First-principles data

DFT (r2SCAN) gives ordered In1.5Ga0.5S3 in R3 (under biaxial strain of -1.5% in the (0001) plane) a mean electron mass of 0.11 electron masses. MACE-MPA-0 (machine-learned potential) gives Pt3 Ru5 in P-6m2 an energy of formation of 0.01 eV per atom. PET-OMAD-S (machine-learned potential) gives Ag1 Au1 in Pm-3m a volume of 16.9 Å³ per atom. DFT (PBEsol) predicts that ordered Zr0.25Ti0.75O2 in P2 (P = 15 GPa) has a lowest optical phonon at the zone centre (negative if imaginary) of 81.26 cm⁻¹. DFT (PBEsol) predicts that a sheet of InGaTe2 has a mean distance to the nearest neighbour of 2.674 Å, a height between the outermost atoms of 5.285 Å, a lattice constant a of 4.153 Å and a mean distance from the Te site to its 3 nearest neighbours of 2.750 Å. AM05 gives WC-type MoP a density of states within about 0.2 eV of the Fermi level of 0.406 states/eV per atom and a mean Fermi velocity of 6.039 10⁵ m/s. PW91 gives Ge1 O4 Zr1 in Cmmm a mean electron mass of 0.38 electron masses. DFT (r2SCAN) predicts that Ba2 Hf1 O6 Pb1 in P4/mmm has a calculated smallest direct gap of 1.185 eV.